Simulation summary

tetragonal copper dialuminide (CuAl2) in #140, defect pair of an interstitial oxygen atom and a missing copper atom by r²SCAN (remark: not checked against measurements) → relative formation energy of O (most stable site = 0) under extreme Cu-rich conditions, at which a native defect forms at no energy cost 1.22 eV, relative formation energy of O (most stable site = 0) under extreme Al-rich conditions, at which a native defect forms at no energy cost 0.33 eV, formation energy relative to the most stable O site, at the midpoint of the chemical potential range 0.77 eV